- Hg$_{8}$S$_{6}$TeSe (#6): DFT-r2SCAN ΔE$_{mix}$ vs. Pmn21 Hg$_{4}$S$_{3}$Se and Pmn21 Hg$_{4}$S$_{3}$Te 1.574 meV atom⁻¹